Computed values

We ran PBEsol on Pt3Ir3Rh2 [C222] and found that its bulk modulus K is 328 GPa. We ran PBEsol on the WTi4(001) surface [P21/m] (6.9 Å film) and found that its work function is 3.50 eV. We ran HSE06 on a Re-on-Mo substitution in Ni5Mo [F-43m] (1 in 4) and found that its density of states within about 0.4 eV of the Fermi energy is 0.701 states/eV per atom. When a neutral Rh-on-La antisite defect (9-fold site) in RhLa8Ge5 [I-4] (28-atom cell, from the pure elements) is calculated with LDA (remark: doubtful: it includes the strain energy of another functional's geometry), the formation enthalpy is 1.78 eV. We ran r2SCAN on a neutral native S interstitial in Zn7S5SeTe [R3m] (42-atom cell, from the pure elements) and found that its formation enthalpy is 1.26 eV. We ran r2SCAN on Mg2NiAg [P4/mmm] and found that its E_f is -0.13 eV atom⁻¹. We ran r2SCAN on a Cu-on-Ru substitution in RuCrTa2 [Fm-3m] (1 in 8) and found that its unit cell dimension a is 6.230 Å, its doped-site bond distance d_avg, averaged over the 8 nearest neighbours is 2.680 Å and its relative change in volume per atom is -0.306 %. We ran vdW-DF2 on VTiHf2N4 [R-3m] and found that its density of states within about 0.4 eV of the Fermi energy is 0.518 states/eV per atom. When TiPd5Si [P4/mmm] is calculated with HISS, the density of states within about 0.4 eV of the Fermi energy is 0.340 states/eV per atom. We ran HSE06 on Cd2TeSe [Pmc21] and found that its harmonic mean of the directional hole effective masses is 0.287 m_0. When Ga substituting for Ge in Hf2Ge [I4/mcm] (1 in 8) is calculated with rev-vdW-DF2 (remark: doubtful: it includes the strain energy of another functional's geometry), the energy of substitution is 0.51 eV. When a Ni-on-Rh substitution in RhScLiSb [F-43m] (1 in 8) is calculated with vdW-DF-cx (remark: doubtful: it includes the strain energy of another functional's geometry), the energy of substitution is 1.80 eV. We ran r2SCAN+SOC on a neutral Ir-on-Zn antisite defect (site 3 of 4) in Zn6CuIr [Pmm2] (32-atom cell, from the pure elements) (remark: doubtful: it includes the strain energy of another functional's geometry) and found that its formation enthalpy is 0.12 eV. We ran vdW-DF2 on the (010) surface of Sc3Rh [Pnma] (12.6 Å film) and found that its density of states within about 0.2 eV of the Fermi energy is 1.328 states/eV per atom. We ran HISS on the Zn3CuPt(001) surface [C2/c] (8.7 Å film) (remark: doubtful: it includes the strain energy of another functional's geometry) and found that its surface energy σ is 1.14 J m-2. In the lab, bulk Ni (phase not stated) shows a band gap of 0 eV (a metal, no gap). We ran HSE06 on the Ni(0001) surface [R-3m] (12.0 Å film) and found that its calculated VBM–CBM gap is 0.00 eV. We ran PBEsol on a neutral C vacancy (site 1 of 2) in Ti5C3P2 [R-3m] (40-atom cell) and found that its density of states within about 0.4 eV of the Fermi energy is 0.450 states/eV per atom. When a neutral Cu-site vacancy (7-fold site) in Zn2Cu7Sc3 [C2/m] (36-atom cell, from the pure elements) is calculated with HSE06 (remark: doubtful: it includes the strain energy of another functional's geometry), the formation enthalpy is 1.19 eV. We ran r2SCAN+D4 on Zn5SSe2Te2 [I-4m2] and found that its E_f is -0.73 eV atom⁻¹. When Mo3NbSSe7 [P3m1] is calculated with HSE06, the density of states within about 0.4 eV of the Fermi energy is 0.167 states/eV per atom. When MnRu5 [Amm2] is calculated with LDA (remark: doubtful: it includes the strain energy of another functional's geometry), the E_f is 0.01 eV atom⁻¹. We ran HSE06 on AuTa4C2As [P-6m2] (remark: doubtful: it includes the strain energy of another functional's geometry) and found that its E_f is -0.63 eV atom⁻¹. When the (001) surface of LiUN2 [I41/amd] (8.3 Å film) is calculated with HSE06, the maximum site-projected spin moment is 0.887 Bohr magnetons. We ran r2SCAN on the GaIn3Mg4(110) surface [P4/mmm] (9.1 Å film) and found that its density of states within about 0.2 eV of the Fermi energy is 0.416 states/eV per atom.